Calculations on alpha-boron (R-3m) ((11-20) in-plane biaxial strain of +0.8%) with PBEsol yield an electron band mass of 0.66 m_e. In the lab, unstrained B (β-rhombohedral, R-3m) shows an electron mass of 4.5 m_e.
Calculations on sodium antimonite (C2/c) with MACE-MPA-0 (machine-learned potential) yield a mean atomic volume of 16.1 Å^3/atom.
With r2SCAN, we obtain for PdAg2Cu3Sn6 (P3m1) a density of states within about 0.4 eV of the Fermi energy of 0.347 states/eV per atom.
Calculations on Ca6Y2O (Fm-3m) with PBEsol (remark: without LO-TO splitting) yield a top zone-centre optical mode of 219 cm⁻¹.
Calculations on MgAg2SnS4 (I-42m) with PET-OMAD-S (machine-learned potential) yield a mean atomic volume of 23.2 Å^3/atom.
With optPBE-vdW, we obtain for LaVSe4 (I41/a) a mean atomic volume of 27.9 Å^3/atom.
With r2SCAN, we obtain for VWCN (P3m1) a unit-cell parameter a of 2.948 Å, a lattice parameter c of 10.30 Å, a density ρ of 11.18 g/cc, a mean nearest-neighbour distance of 2.089 Å, a shortest bond length from V to its first coordination sphere of 2.018 Å and a maximum first-shell V–neighbour separation r_max of 2.180 Å.
Calculations on UCo6Ge6 (P6/mmm) ([11-20] axis strained by +2.4%, remaining dimensions unchanged) with MACE-MPA-0 (machine-learned potential) yield a strain energy per atom of 5.850 meV/atom and a uniaxial stress (+ tensile, − compressive) of 5.585 GPa.
Calculations on FePdNi (I4mm) with AM05+SOC yield a net magnetization of 1.25 μB per atom.
Calculations on Sr3Fe2PbO9 (P-3m1) with r2SCAN yield a density ρ of 6.419 g/cc, a mean nearest-neighbour distance of 2.089 Å, a unit-cell parameter a of 5.594 Å, a lattice parameter c of 6.927 Å and a mean distance d_avg of the 12 nearest atoms from the Sr site of 2.809 Å.
With PBEsol, we obtain for LaInCdTeSe2 (Pm) a hole conductivity effective mass (directional harmonic mean) of 1.384 m_e.
With HSE06, we obtain for Ba2NiP2 (I4/mmm) (under 2 GPa pressure) a largest on-site spin moment of 1.167 Bohr magnetons.